Computed values

Calculations on V3Sb on a ZnO (0001) substrate with DFT-r2SCAN yield a γ_int of -0.80 J m-2.
Calculations on cubic TaN (100) on top of t-ZrO2 (001) with r²SCAN+rVV10 (remark: this method failed a lab check: work of separation) yield a W_sep of 2.38 J m-2.
Calculations on SrCN2 (01-12) on top of CaMg2As2 (0001) with r²SCAN+rVV10 yield a W_sep of 0.83 J m-2, a shortest interatomic distance across the interface of 2.14 Å and an interfacial dipole shift of -1.58 eV.
With r²SCAN+rVV10 with HSE06 band edges, we obtain for LaMg (111)/Zr3GeO8 (101) (remark: this method failed a lab check: a barrier's change between two metals on one substrate) a φBn of 0.91 eV and a φBp of 4.81 eV.
Calculations on 1L-In2Se3-tet/1L-SnSe2 with r²SCAN+rVV10 with HSE06 band edges (remark: unreliable, as it has next to no gap; this method failed a lab check: barrier for holes) yield a valence band offset (SnSe2 relative to In2Se3-tet) of -0.956 eV.
Calculations on Ge_Si at the WSi2(110)/Si(001) interface (1.12×10¹⁴ atoms/cm²) with DFT-r2SCAN (remark: an idealized interface; this method failed its lab check) yield an electron injection barrier at the contact of 0.58 eV and a SBH for holes of 0.20 eV.
Calculations on TiAl on an AlSb (001) substrate with r²SCAN with HSE06 band edges (remark: this method failed a lab check: a barrier's change between two contacts on one III–V crystal; this method failed a lab check: a barrier's change between two nitrides or other such compounds on Si or Ge) yield a φBn of 0.99 eV and a φBp of 0.58 eV.
Calculations on ZrRu (110) on top of LaCuO3 (10-14) with r²SCAN+rVV10 yield a W_sep of 5.36 J m-2, a shortest interatomic distance across the interface of 1.99 Å and a V_CPD of -1.63 eV.
Calculations on CdMgTe (Cd fraction 0.5625)/Hg0.5Cd0.5Se0.1875Te0.8125 grown on CdTe(001) with HSE06 + spin-orbit coupling yield a conduction band offset (Hg0.5Cd0.5Se0.1875Te0.8125 relative to Cd0.5625Mg0.4375Te) of -1.146 eV, a valence band offset (Cd0.5625Mg0.4375Te relative to Hg0.5Cd0.5Se0.1875Te0.8125) of -0.473 eV, a calculated energy gap of Cd0.5625Mg0.4375Te of 1.941 eV and a calculated energy gap of Hg0.5Cd0.5Se0.1875Te0.8125 of 0.322 eV.
With r²SCAN+rVV10, we obtain for Na (110) bonded to Zr-ended orthorhombic perovskite-structured CaZrO3 (010) (remark: this method failed a lab check: a work of adhesion's change between two substrates) a W_sep of 0.77 J m-2, a work of adhesion Wad (at most 2γ_metal) of 0.53 J m-2 and an equilibrium contact angle of 0 degrees.
Calculations on Pmmn Ag3Sn(100) on I41/amd YVO4(110) with r²SCAN+rVV10 (remark: this method failed a lab check: work of separation) yield a W_sep of 0.50 J m-2.
With DFT-HSE06, we obtain for interfacial Zn occupying the Ga site at the Au(001)/GaAs(001) contact (1.56×10¹⁴ atoms/cm²) (remark: an idealized interface; the same calculation in r2SCAN failed its lab check on Si and Ge) an E(solute at interface) − E(solute in bulk GaAs) of -0.87 eV.
With HSE06 + spin-orbit coupling, we obtain for GaSb/AlSb grown on Al0.75Ga0.25Sb(001) a conduction band offset (AlSb relative to GaSb) of 0.522 eV, a valence band offset (GaSb relative to AlSb) of 0.497 eV, a calculated energy gap of GaSb of 0.503 eV and a calculated energy gap of AlSb of 1.522 eV. Experimentally, the interface of GaSb with AlSb has a conduction band offset of 0.487 eV (AlSb's edge is the higher, 300 K) and a valence band offset of 0.4 eV (GaSb's edge is the higher, 300 K).
With r²SCAN+rVV10, we obtain for TmOI (001) on top of PbSe (100) a W_sep of 0.27 J m-2, a shortest interatomic distance across the interface of 3.71 Å and an interfacial dipole shift of -0.21 eV.
With DFT-r2SCAN, we obtain for NiSi2 on CdZnTe2(110) a γ_int of 1.03 J m-2.
Calculations on a KPrS2 (10-14)/rhombohedral BaTiO3 (11-20) stack with r²SCAN+rVV10 with HSE06 band edges (remark: 4f levels left out) yield a valence band offset (KPrS2 relative to BaTiO3) of 1.92 eV and a conduction band offset (KPrS2 relative to BaTiO3) of 1.33 eV.
Calculations on BaHf0.25Ti0.75O3/LaScO3 on LaScO3(001) with a dielectric-dependent hybrid + spin-orbit coupling (remark: this method failed a lab check: barrier for electrons) yield a conduction band offset (LaScO3 relative to BaHf0.25Ti0.75O3) of 2.584 eV.
With r²SCAN+rVV10, we obtain for AlAs (110) on top of Mg2GeO4 (110) a W_sep of 2.25 J m-2, a shortest interatomic distance across the interface of 1.74 Å and an interfacial dipole shift of -0.29 eV.
Calculations on P63/m Nb3Te4(10-10) on Pca21 ZrO2(100) with r²SCAN+rVV10 (remark: this method failed a lab check: work of separation) yield a W_sep of 1.12 J m-2.
With r²SCAN+rVV10 with HSE06 band edges, we obtain for a FeP2 (001)/CaPtF6 (01-12) stack a valence band offset (FeP2 relative to CaPtF6) of 2.76 eV and a conduction band offset (FeP2 relative to CaPtF6) of -0.27 eV.
With r²SCAN+rVV10 with HSE06 band edges, we obtain for a SnO2 (100)/BeO (11-20) stack a valence band offset (SnO2 relative to BeO) of -0.21 eV and a conduction band offset (SnO2 relative to BeO) of -6.96 eV.
With r²SCAN+rVV10, we obtain for TiAl (110) on top of InGaN2 (100) [wurtzite (11-20)] (remark: this method failed a lab check: work of separation) a W_sep of 3.39 J m-2.
With r²SCAN+rVV10 with HSE06 band edges, we obtain for a CsBr (110)/BaSe (100) stack a valence band offset (CsBr relative to BaSe) of -1.54 eV and a conduction band offset (CsBr relative to BaSe) of 1.35 eV.
With DFT-r2SCAN, we obtain for a crystalline OsW gate electrode on a-Al2O3, interfacial oxygen 7 nm⁻² (remark: a learned potential made the glass) a separated-electrode WF of 5.574 eV and an unrelaxed W_sep of 1.411 J m-2.